Calculated properties

formula & space group & functional & remark & mixing energy relative to Cd4SSe3 and Cd4STe3 in the Pmn21 structure [meV per atom] \\
\hline
triclinic ordered CdS0.25Te0.625Se0.125 & P1, triclinic & r²SCAN+SOC & doubtful: it includes the strain energy of another functional's geometry & 3.152 \\